* CaLa2S4 (space group I-42d): r2SCAN meta-GGA rms displacement along one axis at 0 K (Ca) 0.056 Å, rms displacement along one axis at 0 K (La) 0.036 Å, rms displacement along one axis at 0 K (S) 0.053 Å
* SrGeTeO6 (space group P312): r2SCAN meta-GGA rms displacement along one axis at 0 K (Sr) 0.041 Å, rms displacement along one axis at 0 K (Ge) 0.035 Å, rms displacement along one axis at 0 K (Te) 0.029 Å, rms displacement along one axis at 0 K (O) 0.054 Å
* BaZnTiSe4 (space group P4/nbm, No. 125): r²SCAN+rVV10 rms displacement along one axis at 0 K (Ba) 0.044 Å, rms displacement along one axis at 0 K (Zn) 0.050 Å, rms displacement along one axis at 0 K (Ti) 0.044 Å, rms displacement along one axis at 0 K (Se) 0.046 Å
* BiPdSbO6 (space group P-31c): r2SCAN meta-GGA rms displacement along one axis at 0 K (Bi) 0.032 Å, rms displacement along one axis at 0 K (Pd) 0.030 Å, rms displacement along one axis at 0 K (Sb) 0.030 Å, rms displacement along one axis at 0 K (O) 0.056 Å
* GeSb (space group C2/m): r²SCAN+rVV10 rms displacement along one axis at 0 K (Ge) 0.044 Å, rms displacement along one axis at 0 K (Sb) 0.041 Å
* Sr(NO3)2 (strontium nitrate) (space group Pa-3, No. 205): r2SCAN meta-GGA rms displacement along one axis at 0 K (Sr) 0.046 Å, rms displacement along one axis at 0 K (N) 0.058 Å, rms displacement along one axis at 0 K (O) 0.073 Å
* LiHF2 (lithium bifluoride) (space group R-3m, No. 166): r2SCAN meta-GGA rms displacement along one axis at 0 K (Li) 0.089 Å, rms displacement along one axis at 0 K (H) 0.124 Å, rms displacement along one axis at 0 K (F) 0.067 Å
* PbMnO(BO3) (space group Pnma): r²SCAN+U rms displacement along one axis at 0 K (Pb) 0.035 Å, rms displacement along one axis at 0 K (Mn) 0.039 Å, rms displacement along one axis at 0 K (B) 0.054 Å, rms displacement along one axis at 0 K (O) 0.058 Å
* La2TeF4 (space group R-3m, No. 166): r2SCAN meta-GGA rms displacement along one axis at 0 K (La) 0.034 Å, rms displacement along one axis at 0 K (Te) 0.038 Å, rms displacement along one axis at 0 K (F) 0.064 Å
* AgMnO2 (space group C2/m, No. 12): r²SCAN+U rms displacement along one axis at 0 K (Ag) 0.042 Å, rms displacement along one axis at 0 K (Mn) 0.039 Å, rms displacement along one axis at 0 K (O) 0.054 Å
* Pr4NS3Cl3 (space group P6_3mc, No. 186): r2SCAN meta-GGA rms displacement along one axis at 0 K (Pr) 0.039 Å, rms displacement along one axis at 0 K (N) 0.055 Å, rms displacement along one axis at 0 K (S) 0.055 Å, rms displacement along one axis at 0 K (Cl) 0.061 Å
* Sn3TeSe8 (space group R-3m, No. 166): r²SCAN+rVV10 rms displacement along one axis at 0 K (Sn) 0.040 Å, rms displacement along one axis at 0 K (Te) 0.039 Å, rms displacement along one axis at 0 K (Se) 0.045 Å
* SrNb2O6 (space group C2/m): r2SCAN meta-GGA rms displacement along one axis at 0 K (Sr) 0.043 Å, rms displacement along one axis at 0 K (Nb) 0.033 Å, rms displacement along one axis at 0 K (O) 0.059 Å
* Ba6Te3Se2S (space group C2/m, No. 12): r²SCAN+rVV10 rms displacement along one axis at 0 K (Ba) 0.041 Å, rms displacement along one axis at 0 K (Te) 0.042 Å, rms displacement along one axis at 0 K (Se) 0.047 Å, rms displacement along one axis at 0 K (S) 0.060 Å
* FeAu3O6 (space group C2/m, No. 12): r²SCAN+U rms displacement along one axis at 0 K (Fe) 0.039 Å, rms displacement along one axis at 0 K (Au) 0.028 Å, rms displacement along one axis at 0 K (O) 0.056 Å
* HgAs2O6 (space group P-31m, No. 162): r2SCAN meta-GGA rms displacement along one axis at 0 K (Hg) 0.034 Å, rms displacement along one axis at 0 K (As) 0.033 Å, rms displacement along one axis at 0 K (O) 0.053 Å
* Lu4Hf3O12 (space group P-1, No. 2): r2SCAN meta-GGA rms displacement along one axis at 0 K (Lu) 0.029 Å, rms displacement along one axis at 0 K (Hf) 0.027 Å, rms displacement along one axis at 0 K (O) 0.053 Å
* Ca2Pd2Ag (space group Immm, No. 71): r2SCAN meta-GGA rms displacement along one axis at 0 K (Ca) 0.055 Å, rms displacement along one axis at 0 K (Pd) 0.043 Å, rms displacement along one axis at 0 K (Ag) 0.045 Å
* BaMg4Si3 (space group P4/mmm, No. 123): r2SCAN meta-GGA rms displacement along one axis at 0 K (Ba) 0.039 Å, rms displacement along one axis at 0 K (Mg) 0.059 Å, rms displacement along one axis at 0 K (Si) 0.053 Å
* BaSrGe (space group Pnma, No. 62): r2SCAN meta-GGA rms displacement along one axis at 0 K (Ba) 0.047 Å, rms displacement along one axis at 0 K (Sr) 0.048 Å, rms displacement along one axis at 0 K (Ge) 0.050 Å
* YVS3 (space group Pnma, No. 62): r2SCAN meta-GGA rms displacement along one axis at 0 K (Y) 0.042 Å, rms displacement along one axis at 0 K (V) 0.044 Å, rms displacement along one axis at 0 K (S) 0.050 Å
* CaPt(BO3)2 (space group R-3, No. 148): r2SCAN meta-GGA rms displacement along one axis at 0 K (Ca) 0.047 Å, rms displacement along one axis at 0 K (Pt) 0.025 Å, rms displacement along one axis at 0 K (B) 0.051 Å, rms displacement along one axis at 0 K (O) 0.054 Å
* WO2 (space group P42/mnm): r²SCAN+U rms displacement along one axis at 0 K (W) 0.025 Å, rms displacement along one axis at 0 K (O) 0.052 Å
* Zr2V3Ru (space group P6_3/mmc, No. 194): r2SCAN meta-GGA rms displacement along one axis at 0 K (Zr) 0.035 Å, rms displacement along one axis at 0 K (V) 0.042 Å, rms displacement along one axis at 0 K (Ru) 0.033 Å
* scotlandite (lead sulfite): r2SCAN meta-GGA rms displacement along one axis at 0 K (Pb) 0.040 Å, rms displacement along one axis at 0 K (S) 0.048 Å, rms displacement along one axis at 0 K (O) 0.068 Å
* SrCdOS (space group P63mc): r2SCAN meta-GGA rms displacement along one axis at 0 K (Sr) 0.043 Å, rms displacement along one axis at 0 K (Cd) 0.043 Å, rms displacement along one axis at 0 K (O) 0.061 Å, rms displacement along one axis at 0 K (S) 0.054 Å
* tetragonal LaOCl (space group P4/nmm): r2SCAN meta-GGA rms displacement along one axis at 0 K (La) 0.033 Å, rms displacement along one axis at 0 K (O) 0.057 Å, rms displacement along one axis at 0 K (Cl) 0.058 Å
* 6H-perovskite Ba3FeIr2O9: r²SCAN+U rms displacement along one axis at 0 K (Ba) 0.036 Å, rms displacement along one axis at 0 K (Fe) 0.040 Å, rms displacement along one axis at 0 K (Ir) 0.026 Å, rms displacement along one axis at 0 K (O) 0.058 Å
* Cu7Ag (space group P4/mmm, No. 123): r2SCAN meta-GGA rms displacement along one axis at 0 K (Cu) 0.043 Å, rms displacement along one axis at 0 K (Ag) 0.038 Å
* ordered ZnSe0.875S0.125 (space group F-43m, No. 216): r2SCAN meta-GGA rms displacement along one axis at 0 K (Zn) 0.048 Å, rms displacement along one axis at 0 K (Se) 0.042 Å, rms displacement along one axis at 0 K (S) 0.050 Å
* Er(OH)2Cl (space group P2_1/m, No. 11): r²SCAN+rVV10 rms displacement along one axis at 0 K (Er) 0.032 Å, rms displacement along one axis at 0 K (O) 0.056 Å, rms displacement along one axis at 0 K (H) 0.138 Å, rms displacement along one axis at 0 K (Cl) 0.056 Å
* Ag2NiInF8 (space group P2/m, No. 10): r²SCAN+U rms displacement along one axis at 0 K (Ag) 0.044 Å, rms displacement along one axis at 0 K (Ni) 0.044 Å, rms displacement along one axis at 0 K (In) 0.039 Å, rms displacement along one axis at 0 K (F) 0.072 Å